DFT results

## SiBr₄ (C2/c, #15)
r2SCAN+rVV10 results
remark: doubtful
mh* (harmonic average over directions): 4.671 m0

## Ga2Al8P4Sb5As (C2), +1% biaxial strain in the (001) plane
PBEsol results
mh* (harmonic average over directions): 0.195 m0
total energy per atom referenced to zero strain: 1.454 meV/atom
average of the two in-plane principal stresses (tension taken as positive): 0.958 GPa

## Na₂GaI₃ (sodium gallium iodide) (C2/c, #15)
r²SCAN results
mh* (harmonic average over directions): 0.644 m0
total-energy difference E − E(ordered Immm): -0.451 meV/atom

## Sc₂GeO₄ (R3̄m, #166), P = 4.5 GPa
PBEsol results
mh* (harmonic average over directions): 2.135 m0

## C9H3F2NO2S (C2/c)
HSE12 results
remark: doubtful
mh* (harmonic average over directions): 3.927 m0

## alpha-cristobalite GeO2 (P41212)
r²SCAN results
mh* (harmonic average over directions): 2.639 m0

## MgC₂ (magnesium carbide) (P4₂/mnm, #136), (110)-plane biaxial strain: +1.5%
rSCAN results
remark: doubtful
mh* (harmonic average over directions): 1.532 m0

## BaSrSbI (R3m)
PBEsol+D3(BJ) results
mh* (harmonic average over directions): 0.483 m0

## TlInB₂O₆ (R3̄, #148), (112̄0)-plane biaxial strain: -1%
PBEsol results
mh* (harmonic average over directions): 1.375 m0
total energy per atom referenced to zero strain: 1.706 meV/atom
average of the two in-plane principal stresses (tension taken as positive): -2.290 GPa

## orthorhombic KCNS, +2% uniaxial strain parallel to [100]
LDA results
remark: doubtful
mh* (harmonic average over directions): 1.335 m0

## Ca₂MnZnO₂SeS (P3m1, #156)
r²SCAN results
mh* (harmonic average over directions): 0.594 m0
max. atomic spin moment ms: 4.356 Bohr magnetons

## Ga₅AlAs₂Sb₄ (C2, #5)
r²SCAN results
mh* (harmonic average over directions): 0.102 m0